A neutral indium-site vacancy in orthorhombic InLaO₃ was studied in r2SCAN, where its change in total supercell magnetisation on introducing a vacancy equals 1 μ_B.
Within r2SCAN, AlSr₃O₄F (space group I4/mcm, no. 140) is found to have a heat of formation of -3.35 eV/atom.
the (011̄2) MgYGeCl surface (space group P3m1, no. 156) was studied in r2SCAN, where its surface energy equals 0.54 J m⁻².
Within PBEsol, Ge: the Ge(001) surface with 1 O, 2 P and 2 H added, structure 3928f6 is found to have an E − E_start of -0.71 eV.
Within HSE06, TlICl (space group I4/mmm, no. 139) is found to have a calculated Eg (direct) of 2.59 eV.
Within PBEsol, NbN on nitride planes Al·Al·Al·Al·Al·Al·Al·In·Al·Al·Al·Al on GaN at +0% strain (remark: planes in order from the GaN) is found to have a sheet carrier concentration of 12.6 10¹²/cm², a smallest out-of-plane buckling of a nitride atomic layer of 0.56 angstrom, a depth of the electron gas of 13.2 angstrom and a subband splitting ΔE of 0.320 eV.
Si_(1−x)Ge_x (x = 25%) doped with 10^20 cm⁻³ Ga and grown at 400 °C was studied in r2SCAN, where its decimal logarithm of the hole number density per cubic centimetre equals 20.00, its acceptor level above the valence band maximum equals 0.0320 eV and its chemical-potential supersaturation equals 0.202 eV.
AlN with 4% GaN, doped with 10^16.1 cm⁻³ Mg, grown at 1100 °C with anion share 1 and 10^0 bar of hydrogen, annealed at 600 °C was studied in HSE (33% exact exchange) (remark: hydrogen from H2 or its compound with the anion, whichever gives it the lower chemical potential), where its acceptor level above the valence band maximum equals 0.891 eV.
Within DD-RSH-CAM with spin-orbit coupling, RbAs₄O₆I (space group P6/mmm, no. 191) is found to have a calculated lowest direct band-to-band transition energy minus band gap in DD-RSH-CAM of 0.60 eV.
Within vdW-DF3-opt2, La2PBr2 (space group R-3m) is found to have a net magnetization of 0.00 μB per atom.
Within r2SCAN, PbK₂O₂ (space group P1̄, no. 2) is found to have a separation between the STH level and the top of the valence band of 0.70 eV and an EST(h⁺) of 0.27 eV.
Within r2SCAN, the (112) orthorhombic perovskite GaLaO₃ surface is found to have a surface energy of 1.24 J m⁻².